## In2Ga2AlAs5 (R3m)
r2SCAN+SOC results
remark: doubtful: the gap is so narrow that the bands may be inverted
hole effective mass mh* harmonically averaged over directions: 0.071 mₑ

## Ag2ZnSiSe4 (Pc)
PBEsol results
remark: doubtful
total (electronic + ionic) dielectric constant: 10.9

## WV₆Si (Pm3̄)
PET-OMat-S (machine-learned potential) results
lowest zone-center optical phonon frequency (negative if imaginary): 133.8 cm-1

## In₂GaZnAu₄Ba₂ (C222)
vdW-DF3-opt1 results
remark: doubtful: it includes the strain energy of another functional's geometry
E_f: -0.54 eV atom⁻¹